ordered PbHf0.5Ti0.5O3 (space group P4/mmm)
functional: rSCAN
remark: doubtful
average electron effective mass: 0.82 mₑ

ordered Ga0.8Al0.2As (space group Imm2)
functional: PBEsol
orientationally averaged effective hole mass (harmonic average): 0.100 mₑ

AuCuSb (space group Pmm2), (001) plane strained biaxially by -1.5%, remaining dimensions unchanged
functional: r2SCAN
calculated band-gap energy: 0.00 eV

Cu3In (space group Pm-3m), cell parameters taken from Cu3Ge
functional: PBEsol
C44: 106.7 GPa
Poisson's ratio (Hill): 0.372
polycrystalline longitudinal sound velocity: 5.411 km s⁻¹
polycrystalline transverse sound velocity: 2.439 km s⁻¹
θ_D^el: 354.1 K

ordered CeAlGe0.5Si0.5 (space group Imm2), -1% [001] uniaxial strain
functional: PBE
magnetic moment per atom: 0.31 μB/atom

TiNb3CN3 (space group P4/mmm), -2% biaxial strain in the (001) plane
functional: r2SCAN
mean in-plane stress (negative in compression): -16.06 GPa

RuAg (space group Cmmm)
functional: PBEsol
D_calc: 11.48 g/cm3
mean nearest-neighbour (NN) spacing: 2.664 Å
cell parameter a: 2.753 Å
lattice parameter b: 4.562 Å
c-axis length: 4.813 Å
average distance from the Ru site to its 14 nearest neighbors: 2.894 Å

LaCoAl2 (space group Cmmm), under biaxial strain of +1% in the (001) plane
functional: PBE
cell parameter a: 4.312 Å
lattice parameter b: 18.21 Å
c-axis length: 4.168 Å
D_calc: 5.108 g/cm3
mean nearest-neighbour (NN) spacing: 2.660 Å
minimum first-shell coordination distance d_min of Al: 2.445 Å

HgIn2Te4 (space group Aem2)
functional: PET-OMat-S (machine-learned potential)
E_f: -0.30 eV/atom

gold(III) oxide (space group Fdd2), uniaxial [001] strain of +2.4%, laterally clamped
functional: AM05
average electron effective mass: 0.97 mₑ

GeSi5C5Sn (space group R3), under biaxial strain of +1% in the (0001) plane
functional: MS2
volume: 12.8 Å3/atom

InAl2P3 (space group P3m1)
functional: PBEsol
C13: 43.76 GPa
C33: 152.2 GPa
C44: 35.30 GPa
Poisson's ratio (Hill): 0.282
calculated Vickers hardness (empirical relation): 6.091 GPa
polycrystalline longitudinal sound velocity: 6.355 km s⁻¹